Simulation summary

## Ga5N2PAs2 (space group R3m, No. 160)
r²SCAN results
formation enthalpy: -0.24 eV/atom

## Ir2NiSi2 (space group P3m1, No. 156)
GAM results
formation enthalpy: -0.12 eV/atom

## Ti3Co3Si2Ge (space group P-6, No. 174)
rSCAN results
remark: doubtful: it includes the strain energy of another functional's geometry
formation enthalpy: -0.70 eV/atom

## Fe3Pb (space group P4mm, No. 99)
mBEEF results
remark: not the ground state; doubtful: it includes the strain energy of another functional's geometry
formation enthalpy: 0.34 eV/atom

## ScCu2O4 (space group I41/a, No. 88)
r2SCAN-L results
remark: doubtful: it includes the strain energy of another functional's geometry
formation enthalpy: -1.79 eV/atom

## HfTaMoS6 (space group R3, No. 146)
mBEEF results
remark: doubtful: it includes the strain energy of another functional's geometry
formation enthalpy: -1.08 eV/atom

## FePt6In (space group P4/mmm)
LDA results
formation enthalpy: -0.26 eV/atom

## WO3 (space group P6/mmm, No. 191)
r2SCAN+rVV10 results
formation enthalpy: -1.97 eV/atom
experiment: WO3 (P21/c): formation enthalpy -836.8 kJ/mol (298 K, summed from stepwise oxidation enthalpies)

## MgHg2Zn3Te6 (space group Pmm2, No. 25)
HSE results
formation enthalpy: -0.56 eV/atom

## LaLu2O4 (space group Cmcm, No. 63)
HSE results
formation enthalpy: -3.34 eV/atom

## C11H20N2O3 (space group P1, No. 1)
SevenNet-0+D3(BJ) (machine-learned potential) results
formation enthalpy: -0.38 eV/atom

## Cs3Rb3Bi2 (space group P3m1, No. 156)
vdW-DF3-opt1 results
remark: doubtful: it includes the strain energy of another functional's geometry
formation enthalpy: -0.43 eV/atom